Computed values

According to MACE-MPA-0 (machine-learned potential), FePt6Zn (space group P4/mmm) has a formation energy of -0.28 eV per atom.
At the HSE level, WPS5 (space group C2/c) shows an average DOS within approximately ±0.4 eV of the Fermi level of 0.261 states/eV per atom.
At the SevenNet-0 (machine-learned potential) level, Ga2Al2BAs5 (space group R3m) ([0001] axis strained by -3.6%, remaining dimensions unchanged) shows a strain-induced change in total energy of 11.64 meV/atom and a tension-positive uniaxial stress of -4.949 GPa.
According to r²SCAN, SrPbCu4O6 (space group C2/m) (under uniaxial strain of -1.5% in the [100] direction) has an a-axis lattice constant of 7.724 Å, a b of 7.151 Å, a unit-cell edge length c of 6.140 Å, a crystal density of 6.657 g/cm³, an average nearest-neighbor distance of 2.031 Å and a smallest first-neighbour distance of strontium of 2.631 Å.
At the PBEsol+D3 level, C6H4N2O4 (space group P21/c) (at 1.5 GPa) shows a calculated minimum vertical band gap of 2.401 eV.
According to r²SCAN, Sn5Pb4Si3 (space group P3m1) ((11-20)-plane biaxial strain: +1.5%) has a mean atomic volume of 33.7 Å³ per atom.
According to HSE, ZrMoSi2C4 (space group P3m1) (P3m1 order with 10% unlike pairs) (remark: doubtful: the average over energy may be far from the value at the Fermi level itself, and can even change the other way) has an average DOS within approximately ±0.4 eV of the Fermi level of 0.225 states/eV per atom.
According to MACE-MPA-0 (machine-learned potential), Sn2Ge3SSe4 (space group R3m) ((10-10)-plane biaxial strain: +1.2%) has a strain-induced change in total energy of 0.851 meV/atom and an average in-plane stress (tensile positive) of 0.463 GPa.
According to SevenNet-l3i5 (machine-learned potential), CrFe2Pt (space group I-4m2) (remark: without LO-TO splitting) has a highest-frequency Γ mode without LO–TO splitting of 251 1/cm.
According to PET-OMat-S (machine-learned potential), Rh4AuMg3 (space group P4/mmm) has an elastic modulus C44 of 93.95 GPa, a Voigt-Reuss-Hill Poisson ratio ν_VRH of 0.320, a polycrystalline longitudinal elastic wave velocity v_l of 4.700 km/s, an aggregate shear-wave velocity V_S of 2.420 km/s and a θ_D^el of 324.5 K.
At the r²SCAN level, Ba3MgTa2O9 (space group P-3m1) (remark: doubtful) shows a hole conductivity effective mass (directional harmonic mean) of 1.313 mₑ.
According to r²SCAN, Al3In2N5 (space group Immm) has a formation energy of -0.61 eV per atom.